Simulation summary

Calculations on an isolated W adatom at the A-type step (square microfacet) of Hf(0001) with RPBE (remark: the same calculation in r2SCAN+rVV10 missed its lab check on barriers; the adatom is metastable, as it's lower once it enters or rearranges the surface; it may sink or react before it hops; the slab's magnetism may be an artefact) yield an energy barrier for adatom hops across the upper terrace of 0.213 eV and a barrier to adatom hopping along the ascending step edge, on the lower terrace side of 1.004 eV.